At the r2SCAN+rVV10 level, polar o-Hf₀.₅Zr₀.₅O₂ with 12.5% of the cations replaced by La and 3.12% of the O sites left vacant as compensation (stress-free, one quasi-random Hf14Zr14La4O62 cell, single domain, axis 1 the long one and 3 along the polarization as counted from fluorite) (remark: not checked against measurements) shows an elastic constant C11 of 303 GPa, an elastic constant C22 of 347 GPa, an elastic constant C33 of 356 GPa, an elastic constant C23 of 138 GPa, an elastic constant C13 of 132 GPa and an elastic constant C12 of 121 GPa.
At the r2SCAN-D4//ωB97X-D3(BJ) level, gaseous LuBr (name: lutetium monobromide) (remark: not checked against measurements; includes a large, rough spin-orbit shift; more diffuse functions might bind the anion more) shows an EA (adiabatic) of 0.62 eV and an anion vertical detachment energy of 0.64 eV.
At the PBE0-D3(BJ) level, gaseous Se(CF3)2 shows a r(Se-C) between the central atom and the ligand of 1.967 Å, an IAO atomic charge at the Se centre of 0.15 e and a central-atom Se charge from Bader charge analysis of 0.34 e.
At the r2SCAN ΔSCF on r2SCAN+rVV10 geometries level, an N atom (in C4H13N2OZr; bonded to 2 C and Zr; accepting an H bond from O; one of 2 alike) of the adsorbed product of the step O-Zr(NMe2)3* + H2O → O-Zr(NMe2)2(OH)* + HNMe2 (earlier: Zr(NMe2)4 binds at O-H and loses NMe2 as HNMe2) on α-cristobalite SiO₂ (101) with silanol number α_OH = 4.9 nm⁻² (single silanols) (coverage 0.61 per nm²) (remark: not checked against measurements; the product may have lower forms) shows a N 1s core-level shift relative to N bonded to 2 C and Zr in gas-phase Zr(NMe2)4 of 0.57 eV, an initial-state contribution to the N 1s core-level shift relative to N bonded to 2 C and Zr in gas-phase Zr(NMe2)4 of 1.12 eV and a final-state (screening) part of the N 1s shift (relative to N bonded to 2 C and Zr in gaseous Zr(NMe2)4) of -0.55 eV.
At the r2SCAN+rVV10 level, CH₄ adsorbed on the clean Cu(111) surface (coverage 1.14 per nm², intact) shows a closest nonbonded contact between adsorbate H and surface Cu of 2.84 Å and a largest-magnitude change in C-H bond length on adsorption (signed) of 0.003 Å.
At the transition-state theory on optB88-vdW//r2SCAN+rVV10 level, tricarbonyl(trimethylenemethane)ruthenium adsorbed on a full inhibitor layer of trimethoxy(propyl)silane (bound by Si(nPr)(OMe)3 + H* → SiC5H13O2* + CH4O; 2.0 per nm²), less one molecule per cell, on amorphous WO3 with 4.1 OH per nm² (a model of tungsten's native oxide) (1.46 nm² cell, gas at 10 Pa) (remark: not checked against measurements; one patch of a glass that a learned potential made; with estimated vibrations) shows a log10 θ_mol,eq (fractional, non-reactive) at 250 °C of -4.3.
At the ωB97M-V/SMD//B3LYP-D4 level, the fourth transition state in the aqueous cleavage of the Ge-O bond of Ge(OH)3-OGe(OH)3 (a cluster model of GeO2) by H2SO4 (3 further explicit waters, etchant at 1 mol/L, its parts already together, associative path; at this point: Ge-O breaks) shows a Wiberg bond order (WBO) of the germanium–oxygen bond to the leaving group of 0.17, a partial charge on the central Ge from IAO population analysis of 1.76 e and a q_IAO(leaving O) of -0.83 e.
According to HSE06 ΔSCF on r2SCAN geometries, an In atom (with a share of the trapped electrons; neighbours O at 2.17, 2.23, 2.29 and 2.30 Å; nearest metal Zn at 3.01 Å; 4.04 Å from the defect) at interstitial H (charge -1; as a hydroxyl; nearest metals Ga at 2.3 Å, Zn at 2.4 Å, Zn at 2.7 Å, Ga at 2.8 Å and In at 2.9 Å) in a-InGaZnO₄ (low density, 5.53 g/cc) (remark: not checked against measurements; a learned potential made the glass; metals trap two of the electrons, and in HSE06 such forms are almost never as stable as charge +1; without the cell's charged background, about 0.2 eV higher per unit of positive charge) has an In 3d binding energy relative to the average for indium in the defect-free film of -0.25 eV.